Calculated properties

PbGe2Si7 [R3m] was studied in PET-OMat-S (machine-learned potential) (remark: without LO-TO splitting), where its highest optical phonon frequency at Γ equals 483 cm⁻¹.
In₄Ga₃P₇ [R3m, No. 160] was studied in r2SCAN (remark: without LO-TO splitting), where its highest optical phonon frequency at Γ equals 378 cm⁻¹.
Within PBEsol, Cu₂In₂Se₃S [C2, No. 5] (at a pressure of 4 GPa) (remark: without LO-TO splitting) is found to have a highest optical phonon frequency at Γ of 329 cm⁻¹.
HfGeO₄ [Cmmm, No. 65] (+2% equibiaxial strain in (001)) was studied in PBEsol (remark: without LO-TO splitting), where its highest optical phonon frequency at Γ equals 760 cm⁻¹.
Within PET-OMAD-S (machine-learned potential), LiSnAs [P6₃mc, No. 186] (remark: doubtful: it relaxed to a cell whose proportions differ from the given one's by over 8%; without LO-TO splitting) is found to have a highest optical phonon frequency at Γ of 302 cm⁻¹.
Within PET-OMat-S (machine-learned potential), NiCu₃Ga₂ [P3̄m1, No. 164] (remark: without LO-TO splitting) is found to have a highest optical phonon frequency at Γ of 261 cm⁻¹.
Within HSE06, In4AsP3 [Pm-3m] (+2% uniaxial strain along [110], other dimensions held) (remark: without LO-TO splitting) is found to have a highest optical phonon frequency at Γ of 258 cm⁻¹.
Sc₅InYN₇ [R3m, No. 160] was studied in PBEsol (remark: without LO-TO splitting), where its highest optical phonon frequency at Γ equals 626 cm⁻¹.